Calculated properties

PdAlO2 in P6_3/mmc, No. 194 was studied in PBEsol, where its B_0 equals 204 GPa.
Within HSE06, RbLi2CuS2 in I4/mmm, No. 139 is found to have a min. optical phonon freq. at Γ (imag. as negative) of -25.56 cm^-1.
BaCaN12 in Pm, No. 6 was studied in PBEsol, where its atomic volume equals 14.3 Å^3/atom.
Within PBEsol, Mo6PtRh in Pm-3, No. 200 is found to have an atomic volume of 15.1 Å^3/atom.
zinc-blende MgSe in F-43m (-1.2% biaxial strain in the (111) plane) was studied in PBEsol+D3(BJ), where its E(ε) − E(0) equals 1.970 meV per atom and its mean biaxial stress (tension positive) equals -1.018 GPa.
HfTi2N2 in Immm, No. 71 (at 10 gigapascals) was studied in HISS, where its calculated energy gap equals 0.00 eV.
Within vdW-DF3-opt2, V3Zn in Pm-3n is found to have a calculated energy gap of 0.00 eV.
Ir2PdGe3 in P4/mmm, No. 123 was studied in r2SCAN, where its calculated energy gap equals 0.00 eV.
SnPbTi2O6 in P4mm, No. 99 was studied in MACE-MPA-0+D3(BJ) (machine-learned potential), where its C44 equals 11.51 GPa, its isotropic Poisson ratio (VRH) equals 0.306, its longitudinal wave velocity of the polycrystalline aggregate equals 3.951 km/s, its transverse sound velocity v_t of the polycrystalline aggregate equals 2.091 km/s and its Θ_D (elastic) equals 290.0 K.
Within SCAN+rVV10, MgGeO3 in C2/m (remark: doubtful) is found to have a harmonic average of the effective mass of holes over crystal directions of 2.931 m_e.
Zn3Al in C2/m, No. 12 (-2% biaxial strain parallel to (010)) was studied in HISS, where its min. optical phonon freq. at Γ (imag. as negative) equals 82.70 cm^-1.
Within PBEsol, NiAu2CuSn2 in Immm (at 16 GPa) is found to have an atomic volume of 15.6 Å^3/atom.
InAl2P2As in I-4m2, No. 119 (-3% biaxial strain parallel to (110)) was studied in GW (G0W0 from r2SCAN), where its calculated minimum vertical band gap equals 2.329 eV.
SrClBr in P4/nmm was studied in HSE06+BSE, where its real part of the complex refractive index at 589 nm with excitonic effects equals 1.939.
Within HSE06, YTaN2O in Pmc2_1, No. 26 (remark: doubtful: it includes the strain energy of another functional's geometry) is found to have an enthalpy of formation of -2.05 eV atom⁻¹.
Ga2Al3As3Sb2 in Imm2, No. 44 (+3% biaxial strain parallel to (001)) was studied in HSE06, where its d_max from As to its first coordination shell equals 2.530 Å and its strain component in the direction normal to (001) equals -2.820 %.
Nb3Pd in Pm-3n, No. 223 was studied in HSE06, where its atomic volume equals 17.1 Å^3/atom.
Within PBEsol, LaYInGa in P4mm, No. 99 is found to have a B_0 of 62 GPa.
Mg2Zn4Se4STe in P1 was studied in PBEsol, where its effective mass of electrons equals 0.13 m_e.
SrInClBr2 in P21/m was studied in GW (G0W0 from r2SCAN), where its calculated energy gap equals 4.74 eV.
MgCd5Ir4Ag2 in I4/mmm, No. 139 was studied in HSE06, where its enthalpy of formation equals 0.04 eV atom⁻¹.
Within PET-OMat-S (machine-learned potential), InZn2 in I4/mmm, No. 139 (remark: without LO-TO splitting) is found to have a highest optical phonon frequency at Γ of 123 cm^-1.
SnSiO4 in I41/a was studied in LAK, where its calculated energy gap equals 3.26 eV.
Within mBEEF, ZrSn2SSe5 in P3m1, No. 156 is found to have a harmonic average of the effective mass of holes over crystal directions of 0.333 m_e.